According to PET-OMAD-S (machine-learned potential), the (11-20) surface of VNiF (space group R3m) (5.2 Å film) has a specific surface energy of 1.49 J m⁻². At the PBEsol level, neutral H in an interstitial position in hexagonal Gd2O3 (space group P-3m1) (supercell size: 30 atoms) shows a max. displacement of host atoms of 0.200 Å. According to PBEsol, F substituting for O (3-fold site) in InCu7O4 (space group C2/m) (1 in 8) has an energy of substitution of 0.20 eV. According to PBEsol, a neutral Ba-on-Sr antisite defect in 4H-Mn2SrBaO6 (supercell size: 40 atoms) (remark: not the ground state) has an avg. 1NN radial relaxation around the defect (+ outward, − inward) of 0.028 Å and a max. displacement of host atoms of 0.056 Å.